DFT results

[RPBE//rev-vdW-DF2] reaction Ru(CO)4* → Ru(CO)3* + CO* on Ru/Si-terminated CsCl-type RuSi(110) precovered with 16.5 Ru per nm², 0.97 nm² of surface per periodic cell (remark: the program warned about an electronic state; an adsorbed state may be short-lived; it may split as it lands; the top lies below the separated reactants or products): intrinsic activation energy of the surface step, from the adsorbed reactant = -0.04 eV